Calculated properties

According to r2SCAN, boron-doped wurtzite AlN (16.7% of cation sites) ((0001) film, equibiaxial strain +1%, one SQS realization, cell contents Al40B8N48) (remark: not checked against measurements) has a c-axis longitudinal speed of sound under open-circuit conditions of 11.12 km s⁻¹.